When CGeO4 (I-4) is calculated with MACE-MPA-0 (machine-learned potential) (remark: without LO-TO splitting), the highest zone-center phonon is 929 cm-1.

When Au2IrLa4Rh3 (Cm) (+0.75% uniaxial strain parallel to [100]) is calculated with r2SCAN, the volume is 23.3 Å³/atom.

We ran PBEsol on MnPd3Zn4 (P4/mmm) (under biaxial strain of +1% in the (001) plane) and found that its volume is 13.6 Å³/atom.

When BaSrHgP2 (Cmc21) is calculated with PBEsol, the volume is 27.5 Å³/atom.